First-principles data

| Formula | Theory | Result |
|---|---|---|
| the reaction BH3* → BH2* + H* on Ru(0001) | RPBE//rev-vdW-DF2 | activation barrier from the adsorbed reactant 0.33 eV; energy of the transition state relative to the gas-phase reactant -2.04 eV |
| CH2CHCH2* → CH2CCH2* + H* on Mo(111) | RPBE//rev-vdW-DF2 | activation barrier from the adsorbed reactant 0.82 eV |